Calculated properties

Q: What does PBEsol give for SnSi2Ge3 in P3m1, trigonal?
A: The lowest zone-center optical phonon frequency (negative if imaginary) is 48.52 1/cm.

Task: estimate the PET-OMat-S (machine-learned potential) result for MnIrB4 in Pmm2.
Answer: lowest zone-center optical phonon frequency (negative if imaginary) 171.4 1/cm

Task: estimate the r2SCAN result for CuSn4 in Ccce.
Answer: lowest zone-center optical phonon frequency (negative if imaginary) 36.12 1/cm

Task: estimate the PET-OMat-S (machine-learned potential) result for manganese vanadium oxide (MnVO4) in Cmmm, orthorhombic.
Answer: lowest zone-center optical phonon frequency (negative if imaginary) 104.8 1/cm